DFT results

Rb2HgGeO4 (space group I-4) by r2SCANh → calculated smallest direct gap 2.83 eV, ρ 5.89 g/cc, decomposition energy ΔE_d (compound minus competing phases) 22 meV per atom